Crystal, Space group, Case, Method, Result
LaYO₃, "P3̄m1, No. 164", lattice parameters set to LaScO₃ values, DFT (PBEsol), average nearest-neighbor distance ⟨d_NN⟩ 2.277 angstrom; avg. NN distance at the Y site (4 neighbors) 2.196 angstrom
Janus PtSSe, P3m1, "+2.4% biaxial strain in the (0001) plane, other dimensions held", PBE+D3(BJ), average nearest-neighbor distance ⟨d_NN⟩ 2.476 angstrom; minimum first-shell coordination distance d_min of Pt 2.456 angstrom; maximum distance from Pt to its first-shell neighbors 2.518 angstrom
GaP, -, "(001) biaxial strain, ε_∥ = +2.4%, ε_⊥ = 0", DFT (PBE), average nearest-neighbor distance ⟨d_NN⟩ 2.421 angstrom; minimum first-shell coordination distance d_min of P 2.421 angstrom; maximum distance from P to its first-shell neighbors 2.421 angstrom
MoReS₃Se, -, "2D sheet, uniaxially strained by +1.5% along a shortest lattice vector, transverse dimensions unchanged", DFT (PBEsol), average nearest-neighbor distance ⟨d_NN⟩ 2.400 angstrom; geometric thickness (center to center of the outermost atoms) 3.283 angstrom; minimum first-shell coordination distance d_min of Se 2.534 angstrom; maximum distance from Se to its first-shell neighbors 2.564 angstrom